Simulation summary

## Fe4CoSi [P4/mmm]
DFT-PBEsol results
remark: without LO-TO splitting
highest phonon wavenumber at q = 0 (without LO–TO splitting): 375 1/cm

## Ir2Si (010) surface [Pnma], 6.0 Å thick layer
TM results
remark: doubtful: it includes the strain energy of another functional's geometry
surface energy: 2.79 J/m²